Calculated properties

[RPBE//r²SCAN+rVV10] amorphous Al2O3 with 7.2 F per nm², reaction AlI2* + F* + SiI4(g) → AlI3* + SiFI3(g) at a top Al atom (originally bonded to 2 O and 2 F), 1.11 nm² cell (remark: not checked against measurements; a state may be metastable; one patch of a glass that a learned potential made; the surface is metastable, as it has a lower form): reaction energy of the ligand's uptake = 0.82 eV